First-principles data

Within PBEsol, Sn3Si7 (R3m) (+0.75% biaxial strain in the (0001) plane) is found to have a lattice parameter a of 4.107 Å, a unit-cell parameter c of 49.95 Å, a volumetric mass density of 3.773 g/cm^3, a mean distance to the closest neighbouring atom of 2.463 Å, a shortest bond length from Sn to its first coordination sphere of 2.549 Å and a maximum distance from Sn to its first-shell neighbors of 2.601 Å.